Simulation summary

wadeite-type K2TiSi3O9
functional: r2SCAN
magnetic moment: 0.00 μB per atom

monoclinic SrCdSn2O6 [C2/m, No. 12]
functional: HSE06
magnetic moment: 0.00 μB per atom

NaHgP [P63mc]
functional: r2SCAN
magnetic moment: 0.00 μB per atom

tetragonal Pb2SnF6 [I4/mmm, No. 139]
functional: r2SCAN+rVV10
magnetic moment: 0.00 μB per atom

trigonal Cd2PbAs2 [P-3m1, No. 164]
functional: r2SCAN
magnetic moment: 0.00 μB per atom

hexagonal AgSCN [P6_3mc, No. 186]
functional: r2SCAN
magnetic moment: 0.00 μB per atom

tetragonal Na2CaZrF8 [I-4, No. 82]
functional: r2SCAN
magnetic moment: 0.00 μB per atom

trigonal BaCd2P2 [P-3m1, No. 164]
functional: r2SCAN+rVV10
magnetic moment: 0.00 μB per atom

RaAsS3 [R-3m]
functional: r2SCAN+rVV10
magnetic moment: 0.00 μB per atom

orthorhombic KCl3 [Pnnm, No. 58]
functional: r2SCAN
magnetic moment: 0.00 μB per atom

triclinic HgPO2F2 [P-1, No. 2]
functional: vdW-DF3-opt2
magnetic moment: 0.00 μB per atom

orthorhombic Cs2PtGe [Cmcm, No. 63]
functional: r2SCAN+rVV10
magnetic moment: 0.00 μB per atom